With r²SCAN on HSE06 geometries, we obtain for a complex of substitutional Ga on the Al site and an Al-site vacancy (Ga_{Al}–V_{Al}) in theta-Al2O3 (charge -2, spin 1/2, on the Al site with 4 O at a mean 1.77 Å and the Al site with 4 O at a mean 1.77 Å, about C1 symmetry, nucleus: Al with 6 O at 1.84 to 1.97 Å, part of the defect, 3.54 Å from the atom with the most spin) an e²qQ/h of ²⁷Al of 5.43 MHz and a ∫(ρ↑ − ρ↓) dV over the atom's Voronoi cell of 0.000 electrons.
Calculations on Ga on Al's site next to a vacancy of Al in wurtzite AlN (space group P63mc) (charge -1, spin 1, about C1 symmetry, nucleus: Al with 4 N at 1.87 to 1.89 Å, 1.87 Å from the atom with the most spin) with HSE yield an e²qQ/h of ²⁷Al of 3.09 MHz, an electric field gradient asymmetry parameter of 0.68, a ∫(ρ↑ − ρ↓) dV over the atom's Voronoi cell of 0.001 electrons, a site-projected net spin of s character (PAW sphere) of -0.003 electrons, a p-orbital spin population in the atom's PAW sphere of -0.005 electrons and an integrated d spin density inside the atomic PAW sphere of 0.004 electrons.